First-principles data

## BaGa4O7 (Pmn21), F on O's site, site 4b at 0.13 0.72 0.86, in the growth that favours it most
r2SCAN with HSE06 band edges results
energy of formation for net charge +1 with the electron chemical potential at the VBM: -2.49 eV
energy of formation for net charge -1 with the electron chemical potential at the VBM: 5.35 eV

## 4H-silicon carbide, interstitial lanthanum diffusion, +3 charge state
RPA+ on r2SCAN's orbitals results
remark: this method missed its lab check
migration energy within the (0 0 1) plane: 2.63 eV

## Y5Sb4S (I4/m), (001) slab, outermost layer Y5Sb4S, subsurface Y5Sb4S
r2SCAN+rVV10 results
azimuthally averaged tensile surface stress: 1.2 N/m

## La3AlO6 (Cmc21), magnesium atom occupying an aluminum lattice site
DD-RSH-CAM results
trap level Et − Ev (1+/0): 1.30 eV
donor ionization energy (1+/0): 5.86 eV
acceptor ionization energy (0/1−): 2.05 eV
trap depth Ec − Et (0/1−): 5.10 eV

## cubic yttria (Ia-3), silver at an interstitial site
HSE06 results
remark: further charges may be stable
trap level Et − Ev (3+/2+): 0.38 eV
trap depth Ec − Et (3+/2+): 5.27 eV
trap level Et − Ev (2+/1+): 0.83 eV
trap depth Ec − Et (2+/1+): 4.82 eV
trap level Et − Ev (1+/1−): 4.80 eV
trap depth Ec − Et (1+/1−): 0.85 eV

## WMo3S8 (P-6m2), molybdenum vacancy, Wyckoff position 2h (1/3, 2/3, 0.25), at the chemical potential limit that most favours the defect
r2SCAN+rVV10 with HSE06 band edges results
ΔHf (EF = E_VBM + Eg/2): 4.02 eV

## LaNiRuB2 (I-4m2), (103) slab, outermost layer Ru, subsurface LaB2
r2SCAN results
WF: 3.75 eV

## beta1-Cu3Al (Fm-3m), isolated Ge solute atom
r2SCAN results
remark: it replaces Al; with a chemical potential of -0.61 eV for the replaced atom
ΔH_sol (elemental solute reference): 0.34 eV

## YAlF6 (Fm-3m), fluorine vacancy, Δμ at the growth limit of lowest defect ΔHf
r2SCAN with HSE06 band edges results
energy of formation for net charge +1 with the electron chemical potential at the VBM: -5.15 eV
energy of formation for net charge 0 with the electron chemical potential at the VBM: 1.93 eV
energy of formation for net charge -1 with the electron chemical potential at the VBM: 10.19 eV
energy of formation for net charge -2 with the electron chemical potential at the VBM: 20.40 eV

## SiSe2 (I-42d), Br on Se's site, in the growth that favours it most
r2SCAN+rVV10 with HSE06 band edges results
energy of formation for net charge +1 with the electron chemical potential at the VBM: -0.30 eV
energy of formation for net charge 0 with the electron chemical potential at the VBM: 1.65 eV
energy of formation for net charge -1 with the electron chemical potential at the VBM: 3.81 eV

## Sr3LaP3 (P213), (110) slab, outermost layer P, subsurface SrLaP2, from the bulk band edges
HSE06 results
IP: 4.04 eV

## MgBeO2 (Pna21), hydrogen at an interstitial site, Δμ at the growth limit of lowest defect ΔHf
r2SCAN with HSE06 band edges results
energy of formation for net charge +1 with the electron chemical potential at the VBM: -1.48 eV
energy of formation for net charge 0 with the electron chemical potential at the VBM: 3.79 eV
energy of formation for net charge -1 with the electron chemical potential at the VBM: 7.70 eV